Simulation summary

Crystal  Space group  Theory  Shear modulus G [GPa]  Young's modulus of elasticity [GPa]
In3Lu2  P4/m, tetragonal  r²SCAN  38  94